Simulation summary

We ran PET-OMat-S+D3(BJ) (machine-learned potential) on LiYCl4 [C2/m, No. 12] (+1% strain applied along the [010] axis) (remark: without LO-TO splitting) and found that its highest-frequency Γ mode without LO–TO splitting is 308 cm^-1. When MgMnSn [P4/nmm] is calculated with LDA, the volume per atom is 18.1 Å³ per atom. We ran PBEsol on YLiSe2 [P-3m1, No. 164] and found that its volume per atom is 22.4 Å³ per atom. When YScIn2N4 [Pmm2, No. 25] (-2% strain applied along the [001] axis) is calculated with PBEsol, the strain-induced change in total energy is 4.634 meV per atom and the σ (uniaxial, tension positive) is -5.912 GPa. We ran MACE-MPA-0+D3(BJ) (machine-learned potential) on Sr2SnO4 [Cmce] (-3% biaxial strain in the (100) plane, other dimensions held) and found that its strain-induced change in total energy is 27.52 meV per atom and its mean in-plane stress (negative in compression) is -10.57 GPa. When K2S (Fm-3m) is measured, the formation enthalpy is -380.7 kJ/mol, or -1.315 eV/atom (298 K). When K2S [P4_2/mnm, No. 136] is calculated with PBEsol, the enthalpy of formation is -0.98 eV atom⁻¹. We ran MACE-MPA-0 (machine-learned potential) on Lu3BiO3 [C2/m, No. 12] (remark: doubtful: it relaxed to a cell whose proportions differ from the given one's by over 8%) and found that its volume per atom is 18.0 Å³ per atom. We ran PBEsol on TiAl3N4 [Pm-3m, No. 221] and found that its longitudinal acoustic velocity (polycrystalline average) is 11.01 km s⁻¹, its polycrystalline shear wave velocity is 6.769 km s⁻¹ and its θ_D from the mean sound velocity is 1083 K. When CaZnGe [P6_3/mmc, No. 194] is calculated with PBEsol, the average DOS within approximately ±0.2 eV of the Fermi level is 0.206 states/eV per atom. When Hf3ZrTi2Au3Cu3 [Cmm2, No. 35] (-1.2% strain applied along the [001] axis) is calculated with CHGNet 0.3.0 (machine-learned potential), the strain-induced change in total energy is 0.390 meV per atom and the σ (uniaxial, tension positive) is -0.609 GPa. We ran PBEsol on InAl2P3 [Imm2, No. 44] (pressure: 2 GPa) (remark: without LO-TO splitting) and found that its highest-frequency Γ mode without LO–TO splitting is 453 cm^-1. We ran AM05 on ScMgAu2 [P4/mmm, No. 123] and found that its lowest ω_opt(Γ) (< 0 if imaginary) is 71.16 cm^-1. We ran MACE-MPA-0 (machine-learned potential) on Cs3Li3P2 [R-3m] (remark: without LO-TO splitting) and found that its highest-frequency Γ mode without LO–TO splitting is 498 cm^-1. When ordered GaP0.25As0.25Sb0.5 [Pmm2, No. 25] (-1.5% strain applied along the [010] axis) is calculated with LDA, the volume per atom is 24.0 Å³ per atom. We ran PBEsol on CsNO3 [Pmmn] (+2% biaxial strain in the (100) plane) and found that its strain-induced change in total energy is 1.834 meV per atom and its mean in-plane stress (negative in compression) is 0.790 GPa. We ran r²SCAN on ordered Hf0.75Ti0.25RhP [P-43m, No. 215] (remark: without LO-TO splitting) and found that its highest-frequency Γ mode without LO–TO splitting is 316 cm^-1. We ran HSEsol on ordered AgBr0.5Cl0.5 [Cmmm, No. 65] (remark: doubtful: it includes the strain energy of another functional's geometry) and found that its formation energy referenced to the P42/mnm phases of AgCl and AgBr is 0.346 meV per atom. When SnCd3SSe3 [R3m, No. 160] is calculated with HSE06, the volume per atom is 23.3 Å³ per atom. We ran HSE06 on Ti2V2Au [I4/mmm, No. 139] and found that its calculated band gap is 0.00 eV. We ran PBEsol on CaLaMg4 [Imm2, No. 44] (same cell size and shape as CaLaIn4) and found that its average DOS within approximately ±0.2 eV of the Fermi level is 1.117 states/eV per atom. When LaCu2Au [P4/mmm, No. 123] is calculated with r²SCAN, the volume per atom is 20.3 Å³ per atom. When AgCuGa2Te3S [Cm, No. 8] (under biaxial strain of +3% in the (001) plane) is calculated with HSE06, the calculated band gap is 0.45 eV. When LaZrAg2Sb2 [P-3m1] is calculated with SevenNet-0 (machine-learned potential) (remark: without LO-TO splitting), the highest-frequency Γ mode without LO–TO splitting is 156 cm^-1. We ran sX-LDA on ordered Ga0.5Al1.5NSb [P3m1, No. 156] and found that its calculated band gap is 0.00 eV. In the lab, unstrained Mg2Si (antifluorite, Fm-3m) shows a band gap of 0.77 eV (0 K, indirect). We ran TASK on antifluorite Mg2Si (under biaxial strain of +1% in the (110) plane) and found that its calculated band gap is 0.73 eV. When Pt2Se2ClF3 [P1, No. 1] (same cell size and shape as Pt2Te2ClF3) is calculated with rVV10, the average nearest-neighbor distance ⟨d_NN⟩ is 2.086 angstrom and the mean first-shell distance ⟨R⟩ for the Se site is 1.899 angstrom. When trirutile-type MgBi2O6 (under biaxial strain of +0.5% in the (001) plane) is calculated with PBEsol, the strain-induced change in total energy is 0.406 meV per atom and the mean in-plane stress (negative in compression) is 1.006 GPa. We ran r²SCAN on Ca2Ir2GaSi [P4mm, No. 99] and found that its ρλ product along [001] is 28.40 10⁻¹⁶ Ω m². When KTlS3 [Cmc2_1, No. 36] (under +3.38% shear between [001] and [010]) is calculated with GW (G₀W₀@HSE06), the calculated minimum direct band gap is 2.317 eV. When Zn3STe2 [P-3m1, No. 164] is calculated with PET-OMAD-S (machine-learned potential), the lowest ω_opt(Γ) (< 0 if imaginary) is -56.72 cm^-1. We ran HSE06 on RbKNaRhH6 [P3m1, No. 156] and found that its volume per atom is 17.4 Å³ per atom. We ran vdW-DF-cx on ordered Al0.75Ga0.25P0.5As0.5 [Amm2, No. 38] and found that its volume per atom is 22.2 Å³ per atom.